Simulation summary

compound & space group & system & functional & mean-field Curie temperature by the fit to orders [K] & Curie-Weiss temperature by the fit to orders [K] & magnon bandwidth by the fit to orders [meV] & spin-wave stiffness by the fit to orders [meV Å²] \\
\hline
CuMnVSe$_{4}$ & Imma, #74 & transition: Curie & r2SCAN+rVV10 fit to orders & 698 & 595 & 280 & 543 \\
Nd$_{2}$CoMnO$_{6}$ & C2/c, #15 & transition: Curie & r2SCAN+U fit to orders & 366 & 365 & 130 & 149 \\